Computed values

Calculations on the (0 0 1) facet of TlCl [Fm-3m] (15.8 Å thick layer) with TASK yield an electron affinity (EA) of 1.19 eV.
Calculations on the (0 1 0) facet of Ga4BNP4 [Cm] (3.6 Å thick layer) with r²SCAN yield an electron affinity (EA) of 3.62 eV.